Computed values

crystal	case	method	remark	result
low-density a-InGaZnO4 (ρ = 5.53 g/cm³)	Zn atom (bonded to 4 O at 1.92 to 1.99 Å), sample 1, generated by quenching, no defect introduced	HSE06 on r²SCAN geometries	such values missed their lab check; a learned potential made the glass	C_Q (e²qQ/h) of ⁶⁷Zn 26.0 MHz
clean p(2×2)-reconstructed Si(100) surface with asymmetric dimers	band of the Hf-N stretch of N bonded to two C and Hf (mixed with the rock of CH3 bonded to C; skeletal bend at N bonded to two C and Hf; 2 modes per cell) at the reacting site after the step Hf(NEtMe)4 → Hf(NEtMe)3* + NEtMe*, cell area 1.2 nm²	PBEsol	not checked against measurements; the product may have lower forms	IR intensity per cell from the dynamic dipole normal to the surface 6.3 km/mol